Computed values

[vdW-DF-cx] Zn3GeO4 (R3m) (remark: doubtful: the gap is so narrow that the bands may be inverted): harmonic mean of the directional hole effective masses = 3.229 m₀